| Formula | Space group | System | Functional | Remark | Result |
|---|---|---|---|---|---|
| BAl2N3 | P-3m1 | - | PBE0@PBE | - | computed bandgap 4.91 eV |
| Rb3TaO8 | I-42m | - | GGA-PBEsol | - | C33 42.65 GPa; C44 10.31 GPa; polycrystalline Poisson's ratio ν (Hill average) 0.303; polycrystalline longitudinal sound velocity 3.309 km s⁻¹; aggregate shear-wave velocity VS 1.761 km s⁻¹; Debye temperature from elastic constants 229.8 K |
| ordered ScSe0.25S0.75 | Pm-3m | - | PET-OMAD-S (machine-learned potential) | - | GH 53.96 GPa; polycrystalline Young's modulus (Hill) 138.0 GPa; highest zone-center phonon frequency of the computed cell 313.5 cm-1; alloy formation enthalpy from the Fm-3m parent compounds ScS and ScSe 20.85 meV atom⁻¹; polycrystalline Poisson's ratio ν (Hill average) 0.279; polycrystalline longitudinal sound velocity 6.501 km s⁻¹ |
| AgMo3 | Cmmm | - | GGA-PBEsol | - | electron-phonon resistivity at 300 K 13.2 μΩ cm |
| NbTaSi | P3m1 | - | GGA-PBEsol | without LO-TO splitting | top zone-centre optical mode 423 cm-1 |
| hexagonal lanthanum(III) bromide | - | - | GGA-PBE | - | K0 26 GPa |
| AlGa2Sb3 | I-4m2 | - | DFT-LDA | - | cell volume per atom 27.9 Å³/atom |
| CuRuMo2 | P4mm | - | GGA-PBEsol | - | lowest q = 0 optical phonon frequency ν_opt (minus sign if imaginary) 93.47 cm-1 |
| ordered Sn0.25Si0.75 | P3m1 | +2% biaxial strain in the (0001) plane, other dimensions held | LAK | - | strain energy Es 10.95 meV atom⁻¹; mean in-plane stress (negative in compression) 3.508 GPa |
| Co6WTi | P-6m2 | - | GGA-PBEsol | - | cell volume per atom 11.1 Å³/atom |
| GaBPSb | P3m1 | - | GGA-PBEsol | - | me* 0.37 m0 |
| cadmium telluride | P6_3/mmc | - | DFT-LDA | doubtful: it includes the strain energy of another functional's geometry | relative energy vs. the wurtzite polymorph 132.6 meV atom⁻¹ |